clean (111) surface of copper, surface Cu atom (bonded to 9 Cu, and to Si of the adsorbate; level with the adsorbate-free surface's top heavy atom; Cu-Cu 2.50 to 2.59 Å, Cu-adsorbate Si 2.57 Å) beside reacted SiH3(NiPr2) (split into C6H16NSi (on Cu) and H (on Cu)), adsorbed at an areal density of 1.14/nm²
functional: r2SCAN ΔSCF on r2SCAN+rVV10 geometries
remark: its lab check passed, but had no case like this; other products may be lower
Fermi-referenced Cu 2p3/2 XPS binding energy calibrated to a single measured peak: 932.74 eV
XPS chemical shift of Cu 2p3/2 from the substrate component: -0.06 eV
initial-state contribution to the substrate-referenced copper 2p3/2 binding-energy shift: -0.14 eV
final-state contribution to the Cu 2p3/2 core-level shift relative to the substrate peak: 0.08 eV